[ωB97M-V//PBE0-D3(BJ)] gas-phase reaction Hf(OMe)4 + NH3 → Hf(NH2)(OMe)3 + MeOH (remark: not checked against measurements): reaction enthalpy at 298 K = 71.2 kJ/mol, Gibbs energy of reaction at 298 K and 1 bar = 59 kJ/mol, Gibbs energy of reaction at 500 K and 1 bar = 47 kJ/mol, Gibbs energy of reaction at 700 K and 1 bar = 35 kJ/mol
[ωB97M-V//ωB97X-D3(BJ)] silyl-transfer reaction WBr5 + SiH4 → W(SiH3)Br4 + HBr in the gas phase (remark: not checked against measurements; strong spin-orbit coupling is left out): reaction enthalpy at 298 K = 60.2 kJ/mol, Gibbs energy of reaction at 100 °C and 1 bar = 55.6 kJ/mol, Gibbs energy of reaction at 200 °C and 1 bar = 54.5 kJ/mol, Gibbs energy of reaction at 300 °C and 1 bar = 53.4 kJ/mol, Gibbs energy of reaction at 400 °C and 1 bar = 52.2 kJ/mol
[ωB97M-V//PBE0-D3(BJ)] gas-phase reaction Ti(NMe2)4 + H2 → TiH(NMe2)3 + HNMe2 (remark: not checked against measurements): reaction enthalpy at 298 K = 81.3 kJ/mol, Gibbs energy of reaction at 298 K and 1 bar = 67 kJ/mol, Gibbs energy of reaction at 500 K and 1 bar = 56 kJ/mol, Gibbs energy of reaction at 700 K and 1 bar = 45 kJ/mol
[PBE0-D3(BJ)//ωB97X-D3(BJ)] the gas-phase reaction MoO2Br2 + SiH(OSiH3)3 → Mo(OSi(OSiH3)3)(OH)Br2, second reactant: a molecular model of a hydride; surface modeled: silica (remark: not checked against measurements; the new group bends back onto the metal, which a surface may not allow): reaction enthalpy at 298 K = -140.9 kJ/mol
[PBE0-D3(BJ)//ωB97X-D3(BJ)] gas-phase oxidative addition WCp2 + SiH4 → WH(SiH3)Cp2 (remark: the same calculation in ωB97M-V missed its lab check on transition metals' reaction enthalpies; strong spin-orbit coupling is left out): reaction enthalpy at 298 K = -194.8 kJ/mol
[CCSD(T)//ωB97X-D3(BJ)] Rh(CH2CHCH2)(CO)2 + HCl → RhCl(CO)2 + CH3CHCH2 (gas-phase protonolysis) (remark: the same calculation in ωB97M-V missed its lab check on transition metals' reaction enthalpies): reaction enthalpy at 298 K = 39.1 kJ/mol
[CCSD(T)//ωB97X-D3(BJ)] silyl-transfer reaction TiBr4 + Si2H6 → Ti(SiH3)Br3 + SiH3Br in the gas phase (remark: not checked against measurements): reaction enthalpy at 298 K = 75.3 kJ/mol
[ωB97M(2)//PBE0-D3(BJ)] gas-phase reaction Ir(MeCp)(CO)2 + NH3 → Ir(NH2)(CO)2 + MeCpH (remark: not checked against measurements): reaction enthalpy at 298 K = 179.9 kJ/mol
[r2SCAN-D4//ωB97X-D3(BJ)] gas-phase ligand exchange Cu(Me-amd) + SiH2Cl2 → CuCl + SiH2ClN(C(CH3)(NCH3))(CH3), Me-amd: N,N'-dimethylacetamidinate (remark: not checked against measurements): reaction enthalpy at 298 K = -51.7 kJ/mol
[r2SCAN+rVV10//PBE0-D3(BJ)] gas-phase reaction Al(dmap)(CH3)2 → Al(CH3N(CH2)CH2CH(CH3)O)(CH3) + CH4, dmap: 1-dimethylamino-2-propoxide (remark: not checked against measurements): reaction enthalpy at 298 K = 101.3 kJ/mol
[ωB97M-V//ωB97X-D3(BJ)] gas-phase ligand exchange Mo(N(CH3)2)4 + Al(CH3)2Cl → Mo(N(CH3)2)3Cl + Al(N(CH3)2)(CH3)2 (remark: not checked against measurements): reaction enthalpy at 298 K = 8.4 kJ/mol, Gibbs energy of reaction at 100 °C and 1 bar = 4.7 kJ/mol, Gibbs energy of reaction at 200 °C and 1 bar = 3.4 kJ/mol, Gibbs energy of reaction at 300 °C and 1 bar = 2.2 kJ/mol, Gibbs energy of reaction at 400 °C and 1 bar = 0.9 kJ/mol
[ωB97M-V//ωB97X-D3(BJ)] the gas-phase reaction CH3CH2OH + cyclo[OSiH2OSiH2] → CH3CH2OSiH2OSiH2OH, second reactant: a molecular model of a siloxane ring of two Si; surface modeled: silica (remark: not checked against measurements): reaction enthalpy at 298 K = -129.8 kJ/mol, Gibbs energy of reaction at 100 °C and 1 bar = -77.6 kJ/mol, Gibbs energy of reaction at 200 °C and 1 bar = -62.5 kJ/mol, Gibbs energy of reaction at 300 °C and 1 bar = -47.3 kJ/mol, Gibbs energy of reaction at 400 °C and 1 bar = -32.2 kJ/mol
[PBE0-D3(BJ)] gas-phase reaction Hf(NEtMe)4 + NH3 → Hf(NH2)(NEtMe)3 + HNEtMe (remark: not checked against measurements): reaction enthalpy at 298 K = 4.9 kJ/mol, reaction entropy at 298 K and 1 bar = 48 J/(mol K)
[PW6B95-D3(BJ)//ωB97X-D3(BJ)] gas-phase reaction HN(CH3)2 + Si(O)(OSiH3)2 → Si(OH)(OSiH3)2(N(CH3)2), second reactant: a molecular model of a silanone, which is an Si=O; surface modeled: silica (remark: not checked against measurements): reaction enthalpy at 298 K = -253.4 kJ/mol
[rev-vdW-DF2//PBE0-D3(BJ)] gas-phase reaction Al(CH3CH(CH3)O)(N(CH3)2)2 → Al(CH3CH(CH2)O)(N(CH3)2) + HN(CH3)2 (remark: not checked against measurements): reaction enthalpy at 298 K = 162.2 kJ/mol
[RPBE//PBE0-D3(BJ)] the gas-phase reaction WH2Cp2 → WH2Cp + Cp (remark: not checked against measurements; a ground state's spin is unsure): reaction enthalpy at 298 K = 452.2 kJ/mol
[rev-vdW-DF2//PBE0-D3(BJ)] the gas-phase reaction AlI3 → AlI2 + I (remark: not checked against measurements): reaction enthalpy at 298 K = 299.4 kJ/mol
[PW6B95-D3(BJ)//ωB97X-D3(BJ)] the gas-phase reaction Ru(chd)(CO)2 + Si(NH2)4 → RuH(NHSi(NH2)3)(chd)(CO)2, second reactant: a molecular model of an amino group; surface modeled: silicon nitride; chd: 1,3-cyclohexadiene (remark: not checked against measurements; a species has a lower, rearranged form; the path may end in a higher isomer of the product): reaction enthalpy at 298 K = 31.1 kJ/mol
[r2SCAN-D4//PBE0-D3(BJ)] gas-phase reaction GeMe3(OiPr) → GeHMe3 + Me2CO (remark: not checked against measurements): reaction enthalpy at 298 K = 88.5 kJ/mol
[r2SCAN-D4//PBE0-D3(BJ)] the gas-phase reaction CH3CHO → CH3CO + H (remark: not checked against measurements): reaction enthalpy at 298 K = 357.0 kJ/mol
[optB88-vdW//PBE0-D3(BJ)] gas-phase reaction RuO3 → RuO2 + O (remark: not checked against measurements): reaction enthalpy at 298 K = 508.6 kJ/mol
[PBE0-D3(BJ)] gas-phase reaction SeH(CF3) → Se + CHF3 (remark: not checked against measurements): reaction enthalpy at 298 K = 144.2 kJ/mol, reaction entropy at 298 K and 1 bar = 116 J/(mol K)
[PBE0-D3(BJ)//ωB97X-D3(BJ)] gas-phase reaction Si(CH3)3(N(CH3)2) + Si(OOH)(OSiH3)3 → Si(CH3)3(OOSi(OSiH3)3) + HN(CH3)2, second reactant: a molecular model of a hydroperoxide; surface modeled: silica (remark: not checked against measurements): reaction enthalpy at 298 K = -58.5 kJ/mol
[ωB97M-V//PBE0-D3(BJ) in PySCF] the gas-phase reaction AlH(CH3)Cl → Al(CH3)Cl + H (remark: not checked against measurements): reaction enthalpy at 298 K = 357.5 kJ/mol
[CCSD(T)//PBE0-D3(BJ)] gas-phase reaction Pt(dmap)2 + H2O → Pt(OH)(dmap) + Hdmap, dmap: 1-dimethylamino-2-propoxo (remark: not checked against measurements): reaction enthalpy at 298 K = 201.5 kJ/mol
[ωB97M-V//PBE0-D3(BJ)] gas-phase reaction AlMeCl2 + H2O → AlCl2(OH) + CH4 (remark: not checked against measurements): reaction enthalpy at 298 K = -120.9 kJ/mol, Gibbs energy of reaction at 298 K and 1 bar = -117 kJ/mol, Gibbs energy of reaction at 500 K and 1 bar = -115 kJ/mol, Gibbs energy of reaction at 700 K and 1 bar = -113 kJ/mol
[CCSD(T)//ωB97X-D3(BJ)] NbCl5 + HI → NbCl4I + HCl (gas-phase protonolysis) (remark: the same calculation in ωB97M-V missed its lab check on transition metals' reaction enthalpies): reaction enthalpy at 298 K = -0.4 kJ/mol
[CCSD(T)//PBE0-D3(BJ)] the gas-phase reaction TiBr4 + H2S → TiBr3(SH) + HBr (remark: not checked against measurements): reaction enthalpy at 298 K = 54.6 kJ/mol
[r2SCAN-D4//PBE0-D3(BJ)] gas-phase reaction B(OMe)3 → BH(OMe)2 + HCHO (remark: not checked against measurements): reaction enthalpy at 298 K = 215.6 kJ/mol
[PBE0-D3(BJ)//ωB97X-D3(BJ)] protolysis reaction TiI4(g) + (CH3)3CNH2(g) → Ti((CH3)3CNH)I3(g) + HI(g) (remark: the same calculation in ωB97M-V missed its lab check on transition metals' reaction enthalpies): reaction enthalpy at 298 K = 30.0 kJ/mol
[ωB97M-V//ωB97X-D3(BJ)] the gas-phase abstraction Hf(N(CH3)2)4 + H → Hf(CH3NCH2)(N(CH3)2)3 + H2 (remark: this method missed its lab check on transition metals' reaction enthalpies): reaction enthalpy at 298 K = -59.7 kJ/mol, Gibbs energy of reaction at 100 °C and 1 bar = -72.1 kJ/mol, Gibbs energy of reaction at 200 °C and 1 bar = -76.1 kJ/mol, Gibbs energy of reaction at 300 °C and 1 bar = -80.3 kJ/mol, Gibbs energy of reaction at 400 °C and 1 bar = -84.5 kJ/mol
[r2SCAN-D4//ωB97X-D3(BJ)] the gas-phase ligand exchange WF6 + SiH2Cl2 → WClF5 + SiH2ClF (remark: not checked against measurements): reaction enthalpy at 298 K = -6.6 kJ/mol